DFT results

crystal & symmetry & system & method & result \\
\hline
CuAu-ordered Ga$_{0.5}$Al$_{0.5}$As & P$\bar{4}$m2, tetragonal & - & r2SCANh, of the electrons alone, at long wavelengths & birefringence 0.000; real part of the refractive index 3.033 \\
NbSn & P6/mmm, hexagonal & spin-orbit: if heavy & the Boltzmann equation for a metal (on r2SCAN's electron-phonon coupling, with PBEsol's spin-orbit correction) & phonon-limited electrical resistivity at 300 K (r2SCAN, including any spin-orbit correction) 46.97 micro-ohm cm; phonon contribution to the resistivity at T = 300 K along the best-conducting axis 35.15 micro-ohm cm; electrical resistivity anisotropy ratio (max/min) 4.08; electron λ$_{mfp}$ (300 K, r2SCAN, any SOC correction applied) 4.6 nm; electron transport relaxation time τ$_{tr}$ at 300 K (Drude model, r2SCAN, incl. any SOC correction) 10.1 fs \\